V_O–S complex near the o-Hf₀.₅Zr₀.₅O₂(100)/a-SiO₂ interface, 0.3 Å beyond interface 1, inside orthorhombic Hf₀.₅Zr₀.₅O₂; r2SCAN (remark: one site in one model; one charge is only metastable; the same calculation in HSE06 missed its lab check); CTL (0/-1) relative to the o-Hf₀.₅Zr₀.₅O₂ VBM: 4.56 eV
molybdenum [Im-3m, #229], atomic phosphorus adsorbed on the (110) surface, non-reconstructed (5 4 -1) slab, steps ∥ [1-11], 11.5 Å terraces, 8.1 Å of step per P atom; r2SCAN+rVV10 on rescaled PBEsol geometries (remark: this method missed its lab check); step binding energy (most stable step site vs. most stable terrace site, positive if the step is favored): 0.32 eV; step energy change Δβ per unit length (P moved from terrace to step): -40 meV/Å; log₁₀ of the step/terrace Boltzmann population ratio per site at 25 °C (lowest-energy site of each, dilute limit): 5.5; log₁₀ of the step/terrace Boltzmann population ratio per site at 200 °C (lowest-energy site of each, dilute limit): 3.5; log₁₀ of the step/terrace Boltzmann population ratio per site at 400 °C (lowest-energy site of each, dilute limit): 2.4
Si₂H₆ on NiSi₂(111) with Si termination and an Cl precoverage of 8.7 per nm², simulation cell of 1.15 nm² in the surface plane; r2SCAN+rVV10//rev-vdW-DF2 (remark: the same calculation in rev-vdW-DF2 missed its lab check on clean surfaces; the surface itself rearranges); adsorption energy E_ads (negative = bound): -0.26 eV; change in adsorption energy relative to the clean surface (positive = weaker binding): 0.09 eV
TiCl₄* dissociation to TiCl₃* + Cl* over I-precovered (5.9 nm⁻²), Si-terminated C54-TiSi₂(111), simulation cell of 1.36 nm² in the surface plane; harmonic transition-state theory on rev-vdW-DF2 (remark: this method missed its lab check on clean surfaces' barriers; the layer has a lower arrangement that the search missed; only an estimate, as no saddle converged; may be too fast, as any rise to the separated fragments isn't counted); 200 °C forward rate constant, log10(k/s⁻¹): 5.8; 300 °C forward rate constant, log10(k/s⁻¹): 6.8; 400 °C forward rate constant, log10(k/s⁻¹): 7.5
MgZnO₂, Pmc2₁ phase, with 12.5% of Mg replaced by W (2.6 × 10^21 cm^-3), ordered alloy phase, periodic dopants in the neutral charge state, undoped r2SCAN lattice vectors, spin-orbit effects omitted; LAK on r2SCAN geometries (remark: not checked against measurements; the host is distorted throughout the cell); total magnetization per dopant atom: 2 μB; local magnetic moment of W: 1.38 μB; local magnetic moment on the neighbors of W: 0.23 μB
Ni2Si [Pnma], randomly placed Ni atoms on Si sites, 6.2 per 100 lattice sites, or 19% of the Si sites, begun with parallel moments; PBEsol; approximate percentage of the projected density of states at EF on Si atoms: 4 %; approximate percentage of the projected density of states at EF on Ni atoms: 96 %
β-ZrF4(-111), ligand transfer F* + SnCl4 → Cl* + SnFCl3, which hands Cl to a top Zr atom (originally bonded to 6 F), 1.80 nm² cell; rev-vdW-DF2//r2SCAN+rVV10 (remark: r2SCAN+rVV10 missed its lab check on barriers; a lower path may exist; the saddle may be that of another motion); Ea from the adsorbed state: 0.73 eV; transition-state energy vs. reactants at infinite separation: 0.31 eV; reverse barrier from the adsorbed products: 0.18 eV; overall energy barrier, desorption included (largest energy rise from any state to any later state): 1.04 eV
initially clean Co(0001) after adsorption of 9.5 Cl atoms per nm², lateral cell area of 0.63 nm²; r2SCAN+rVV10 (remark: from a provisional projection); initial-state average ICOHP of the back bonds to Co left unbroken, for surface Co that gains 1 added Cl neighbors: -1.26 eV; mean ICOHP of remaining cobalt–cobalt back bonds after the modification at surface Co attached to 1 added Cl: -1.22 eV
OH-terminated anatase TiO₂(001) (4.7 terminal OH nm⁻²), N atom (bonded to 2 C and Hf; one of 2 alike) of intact adsorbed Hf(NMe2)4, θ = 0.78 nm⁻²; HSE06 ΔSCF on r2SCAN+rVV10 geometries (remark: its lab check passed, but had no case like this; the real surface's full reconstruction is left out; at best metastable, as a reacted form is lower); N 1s BE (vs. E_vac of the adsorbate-free surface, one-point calibration to experiment): 402.95 eV
the reaction Si3H8* → SiH3SiHSiH3* + H* on Ni/Si-terminated NiSi(111) precovered with 1.3 iPr-amd per nm², 1.54 nm² cell, iPr-amd: N,N'-diisopropylacetamidinate; rev-vdW-DF2 (remark: not checked against measurements; an adsorbed state may be short-lived; only a state on top of the layer, and a chemisorbed one may have been missed; it may split as it lands); surface reaction energy ΔE, each adsorbate in its own cell: -1.15 eV
first transition state in the aqueous cleavage of the Si-P bond of Si(OH)3-PH2 (a cluster model of phosphorus-doped silicon) by F⁻, 3 further explicit waters, etchant at 1 mol/L, associative path; at this point: Si-F forms; B3LYP-D4/C-PCM; Si–P(leaving group) distance: 2.264 angstrom; imaginary-mode frequency νi (magnitude): 126 cm-1; Si···F distance for the bond being formed: 2.220 angstrom; entering group–reaction centre–leaving group angle: 80 deg
TS(SiH₂I₂ + SiH₂Cl₂ → SiH₂ISiHCl₂ + HI, gas-phase silylation), on the singlet potential energy surface; ωB97X-D3(BJ); absolute frequency of the imaginary mode: 812 cm-1; additional inter-reactant Si–H bond distance: 1.65 angstrom; MBO of the extra Si–H bond between the two reactants: 0.34; Hirshfeld partial charge summed over the first reactant's atoms: -0.15 e
dissociation of adsorbed SiH₃CH₃ into adsorbed SiH₂CH₃ and H on the I-covered, Si-terminated Mo₃Si(110) surface (5.9 I nm⁻²), simulation cell of 1.35 nm² in the surface plane; r2SCAN+rVV10//rev-vdW-DF2 (remark: the same calculation in rev-vdW-DF2 missed its lab check on clean surfaces' barriers; the layer rearranges into a higher form than its reference, and a lower one may exist; getting through the layer probably has a higher barrier); activation energy from the adsorbed reactant: 0.37 eV; reverse activation energy relative to the separately adsorbed products: 0.22 eV; apparent activation energy relative to the gas-phase reactant: 0.14 eV
monoclinic zirconium dioxide, Zr-site Ga adjacent to Zr-site Ga, charge 0, atom: O with 1 O at 1.50 Å, 1 Ga at 1.91 Å and 1 Zr at 2.78 Å, 1.9 Å from the defect; PBEsol ΔSCF on r2SCAN geometries (remark: such values missed their lab check); O 1s core-level shift relative to the same site in the perfect crystal: 2.16 eV; ΔEB(O 1s) relative to the perfect-crystal O site average: 1.93 eV
amorphous InGaZnO4 (cooled at 3 K/ps), O atom (neighbours Ga at 1.87 Å (which has 3 O), Ga at 1.89 Å (4 O), Zn at 2.05 Å (4 O); 2.21 Å from the defect) at an O vacancy holding one H (charge -1; as H on metal; the missing O was bonded to 1 In, 1 Ga and 1 Zn; nearest metals Zn at 1.7 Å, In at 2.0 Å, Ga at 2.6 Å, Ga at 3.4 Å and Ga at 3.6 Å); LAK ΔSCF on r2SCAN geometries (remark: not checked against measurements; a learned potential made the glass; metals trap two of the electrons, and in HSE06 such forms are almost never as stable as charge +1; without the cell's charged background, about 0.2 eV higher per unit of positive charge); O 1s core-level shift (CLS) from the mean O binding energy in the pristine film: -0.32 eV
initially bare β-Si3N4(10-10), after adsorbing 0.8 HBr per nm², 1.32 nm² cell; r2SCAN+rVV10 (remark: a rebuilt layer, which a real surface needn't reach); mean net atomic charge (Bader) before modification, surface N that gains 1 added H neighbours: -2.28 e; mean net atomic charge (Bader) after modification, surface N with 1 added H neighbors: -2.03 e; average backbond length to Si before the modification for surface N bound to 1 of the added H (intact backbonds only): 1.614 angstrom; average length of the unbroken N–Si back bonds after surface modification, for surface N atoms with 1 added H attached: 1.695 angstrom